Calculated properties

We ran DFT-r2SCAN on a neutral Ba vacancy (next to 2 Au and 10 Zn) in Ba2AuZn3 (Fmmm) (36-atom cell, from the pure elements) and found that its formation energy is 2.61 eV.
When the (10-11) surface of Mn3Fe2Co2 intermetallic (R-3m) (10.5 Å thick film) is calculated with DFT-PBEsol (remark: doubtful), the average nearest-neighbor distance is 2.398 Å, the extent of the slab's atomic coordinates along the surface normal is 10.24 Å and the closest atom–atom distance is 2.367 Å.